With PET-OMat-S (machine-learned potential), we obtain for a neutral Si vacancy (site 2 of 3) in SrSi2 (Pnma) (24-atom cell, Si-rich) a formation energy of 1.12 eV.
With DFT (PBE), we obtain for a neutral V(Ga) center in ordered Ga0.5Al0.5N (P3m1, #156) (36-atom cell, from the pure elements) (remark: doubtful: it includes the strain energy of another functional's geometry) a formation energy of 7.15 eV.